With r2SCAN+rVV10, we obtain for the reaction [C2F3O2]* + Ru(tmm)(CO)3 → [C2F3O2]Ru(tmm)(CO)2* + CO (Ru(tmm)(CO)3 = tricarbonyl(trimethylenemethane)ruthenium) at a full inhibitor layer of CF3COOH (bound by CF3COOH + OH* → C2O2F3* + H2O; 3.4 per nm²) on a-SiO2 slab with 4.1 surface OH per nm² (in-plane cell area 1.45 nm²) (remark: an unconfirmed saddle; one patch of a glass that a learned potential made; the slab has a lower form) a reacting Ru–O bond distance at the saddle point of 2.61 Å and a reacting Ru–C bond distance at the saddle point of 2.83 Å.